Ca2TiSnO6 in Fm-3m
functional: HISS
remark: doubtful
hole conductivity effective mass (directional harmonic mean): 1.052 m0

InSeO₃F in P2₁/m
functional: mBEEF
hole conductivity effective mass (directional harmonic mean): 1.625 m0

Sc$_4$Al$_3$GaO$_{12}$ in P$\bar{1}$, triclinic
functional: PBEsol
hole conductivity effective mass (directional harmonic mean): 1.163 m0
G$_{VRH}$: 112.5 GPa
VRH Young's modulus: 287.1 GPa
Poisson's ratio (Hill): 0.277
longitudinal sound velocity v$_l$ (polycrystalline): 8.899 km s⁻¹

ordered Cs$_{0.5}$Rb$_{1.5}$S in P$\bar{4}$m2, tetragonal
functional: WC
hole conductivity effective mass (directional harmonic mean): 2.123 m0
G$_{VRH}$: 7.38 GPa
VRH Young's modulus: 19.32 GPa
c$_{11}$: 26.31 GPa
c$_{12}$: 14.11 GPa

In3PAs2 in Cmc21
functional: AK13
hole conductivity effective mass (directional harmonic mean): 0.211 m0

MgZnCd$_2$Te$_3$Se in Cm, monoclinic
functional: r2SCAN
hole conductivity effective mass (directional harmonic mean): 0.298 m0
max. Γ phonon freq. (computed cell): 289.1 1/cm
energy of mixing ΔE$_{mix}$ (reference states: MgZnCd$_2$Te$_4$ and MgZnCd$_2$Se$_4$, both in space group Cm): 12.61 meV atom⁻¹

Zr$_4$PdPt$_3$Ge$_4$ in P$\bar{4}$3m, cubic
functional: PBEsol
hole conductivity effective mass (directional harmonic mean): 0.430 m0
G$_{VRH}$: 63.33 GPa
VRH Young's modulus: 167.2 GPa
c$_{11}$: 216.8 GPa
c$_{12}$: 123.5 GPa

MgCu$_2$SiS$_3$Se in Cm, monoclinic
functional: r2SCAN
hole conductivity effective mass (directional harmonic mean): 0.674 m0